Formula, Space group, Theory, Average distance from W to its 6 nearest neighbors [Å], Average distance from Mo to its 6 nearest neighbors [Å]
MoWO4F4, C2/m, r2SCAN+rVV10, 1.930, 1.917